Relaxed structures from a DFT study of the gas-phase protolysis Al(CH3)Cl2 + HCl → AlCl3 + CH4

They can include metastable forms and fragments. Learned potentials proposed many of the starting structures.

The reactants' complex (1 Al, 1 C, 3 Cl and 4 H atoms, singlet), relaxed in ωB97X-D3(BJ):
9
pbc="F F F"
Al -0.543 -0.054 -0.5
C -0.289 0.321 1.374
H -1.246 0.241 1.916
H 0.091 1.344 1.531
H 0.416 -0.388 1.837
Cl -1.469 1.349 -1.763
Cl -0.63 -2.059 -1.192
Cl 1.877 0.213 -1.345
H 1.792 -0.966 -1.858
